Task: estimate the DFT (r2SCAN) result for InPd<sub>2</sub>Ga [Cmcm, no. 63].
Answer: N(E) within ~0.2 eV of E<sub>F</sub> 0.311 states/eV per atom

Task: estimate the hybrid DFT (HSE06) result for Ta<sub>2</sub>Mn<sub>3</sub>Be [R-3m, no. 166].
Answer: volume per atom 12.3 Å3/atom